First-principles data

r2SCAN meta-GGA gives LaIrSn3 (Pmn21) a density of states at the Fermi energy of 0.35 per eV per atom.
r2SCAN+rVV10 gives FeHo6Sb2 (P-62m) a density of states at the Fermi energy of 0.79 per eV per atom.